compound, space group, system, method, remark, hole conductivity effective mass (directional harmonic mean) [m₀]
Lu1 Nb1 O4, #115, external pressure of 8 GPa, DFT (PBEsol), -, 1.406
rock-salt LiBr, Fm-3m, at 1.5 GPa, DFT (PBEsol), doubtful, 0.828
O8 Si2 Sn1 Ti1, #71, in the SnGeSi₂O₈ lattice, DFT (PBEsol), -, 1.500
InAlO3, R32, +0.75% uniaxial strain along [0001], DFT (PBEsol), doubtful, 1.706
As1 Li1 Se2, #12, -, PBE+D2, doubtful: the gap is so narrow that the bands may be inverted, 0.148
Cl1 F1 Pb1, #194, -, SCAN, -, 0.870
ordered Hf₀.₅Zr₀.₅O₂, #166, -, DFT (PBEsol), -, 0.700
CaHf2O5, Cmcm, +0.75% biaxial strain in the (001) plane, DFT (r2SCAN), doubtful, 1.538
In2GaAlO6, P-6m2, -, DFT (PBEsol), doubtful, 1.769
CaCd2ZnO4, Amm2, -, DFT (PBEsol), -, 0.413
B2 N1 P1, #25, -, DFT (LDA), -, 0.523
SnF2Br2, Cmmm, -, rVV10, doubtful, 3.626
ordered CuIn₀.₅Ga₀.₅O₂, #12, "ε = +2% along [001], all other strain components zero", DFT (r2SCAN), doubtful, 2.666
ordered SnHf₀.₅Zr₀.₅O₃, #123, -, LAK, doubtful, 0.457
SrZrO3, P4mm, -, DFT (PBE), doubtful, 1.421
MgScGaO4, R3m, +3% uniaxial strain along [0001], DFT (LDA), doubtful, 2.374